When a K atom occupying a Ba lattice site (9-fold site) in orthorhombic barium digermanide (substitution level 1/16) is calculated with r2SCAN, the calculated largest eigenvalue gap in the neighborhood of the Fermi level is 0.778 eV and the calculated gap between the highest occupied and lowest unoccupied levels is 0.000 eV. Experimentally, undoped BaGe2 (orthorhombic, Pnma) has a band gap of 1.0 eV. We ran PBEsol on Hf2 Ir9 Zr1 [P4/mmm] and found that its density of states within about 0.4 eV of the Fermi energy is 0.733 states/eV per atom.